r2SCAN gives Ga2SeS2 (Cc, No. 9) (T/K = 600) a phonon thermal conductivity in the a direction inside one 100 nm grain of 1.8 W m⁻¹ K⁻¹, a κ_L along b in a single 100 nm grain of 1.6 W m⁻¹ K⁻¹ and a c-axis κ_ph within one 100 nm crystallite of 2.6 W m⁻¹ K⁻¹.

r2SCAN predicts that MgCu2SiSe3S (Cm, No. 8) (T/K = 300) has a phonon thermal conductivity in the a direction inside one 100 nm grain of 2.4 W m⁻¹ K⁻¹, a κ_L along b in a single 100 nm grain of 2.1 W m⁻¹ K⁻¹ and a c-axis κ_ph within one 100 nm crystallite of 2.1 W m⁻¹ K⁻¹.

r2SCAN+rVV10 gives BaCl2 (P-62m) (at 300 K) a phonon thermal conductivity in the a direction inside one 100 nm grain of 0.68 W m⁻¹ K⁻¹, a κ_L along b in a single 100 nm grain of 0.68 W m⁻¹ K⁻¹ and a c-axis κ_ph within one 100 nm crystallite of 0.74 W m⁻¹ K⁻¹.

r2SCAN predicts that IrPSe (Pca21, No. 29) (T/K = 600) has a phonon thermal conductivity in the a direction inside one 100 nm grain of 9.5 W m⁻¹ K⁻¹, a κ_L along b in a single 100 nm grain of 7.6 W m⁻¹ K⁻¹ and a c-axis κ_ph within one 100 nm crystallite of 9.9 W m⁻¹ K⁻¹.

r2SCAN gives alpha-CaZn2P2O8 (T/K = 600) a phonon thermal conductivity in the a direction inside one 100 nm grain of 1.3 W m⁻¹ K⁻¹, a κ_L along b in a single 100 nm grain of 1.1 W m⁻¹ K⁻¹ and a c-axis κ_ph within one 100 nm crystallite of 1.2 W m⁻¹ K⁻¹.

r2SCAN predicts that Ba3MgNb2O9 (P-3m1) (at 300 K) has a phonon thermal conductivity in the a direction inside one 100 nm grain of 3.8 W m⁻¹ K⁻¹, a κ_L along b in a single 100 nm grain of 3.8 W m⁻¹ K⁻¹ and a c-axis κ_ph within one 100 nm crystallite of 3.3 W m⁻¹ K⁻¹.

r2SCAN+U predicts that MoZr2O6 (P-1, No. 2) (T/K = 300) has a phonon thermal conductivity in the a direction inside one 100 nm grain of 14 W m⁻¹ K⁻¹, a κ_L along b in a single 100 nm grain of 8.0 W m⁻¹ K⁻¹ and a c-axis κ_ph within one 100 nm crystallite of 9.9 W m⁻¹ K⁻¹.

r2SCAN+rVV10 predicts that CaSr2Se3 (Immm, No. 71) (T/K = 600) has a phonon thermal conductivity in the a direction inside one 100 nm grain of 3.2 W m⁻¹ K⁻¹, a κ_L along b in a single 100 nm grain of 3.3 W m⁻¹ K⁻¹ and a c-axis κ_ph within one 100 nm crystallite of 2.8 W m⁻¹ K⁻¹.